DFT results

HSE gives YAlB2O6 (space group #148) a theoretical bandgap of 7.4 eV.
BEEF-vdW predicts that Hg5Se4Te (space group R3m) has a theoretical bandgap of 0.0 eV.
HSE predicts that monoclinic indium orthoniobate has a theoretical bandgap of 4.9 eV.
LDA (VWN) gives SrPdNiBiSb (space group #129) a theoretical bandgap of 0.0 eV.
HSE predicts that Hf5SSe4Te5 (space group P3m1) has a theoretical bandgap of 0.0 eV.
r²SCAN predicts that Pd8Zn3 (space group #12) has a theoretical bandgap of 0.0 eV.
r²SCAN gives T′-type La-326 (at 4 GPa) a theoretical bandgap of 0.0 eV.
HSE gives BaPb3S4 (space group #65) a theoretical bandgap of 1.4 eV.